Simulation summary

vanadium on W's site in free-standing monolayer WSi2N4
functional: dielectric-dependent range-separated hybrid r2SCAN
most stable charge state for EF at midgap: -1 e
upper limit of the stable charge-state range: 0.00 e
lower end of the range of stable charges: -1 e